## Ge2SeO3 in P21
r2SCAN results
mixing enthalpy with respect to P41212 GeO2 and P41212 GeSe2: 49.07 meV/atom

## GaMo2B in No. 194, neutral B-on-Ga antisite defect (B_{Ga}), relative to the pure elements, supercell of 32 atoms
mBEEF results
remark: doubtful: it includes the strain energy of another functional's geometry
ΔEf: 2.08 eV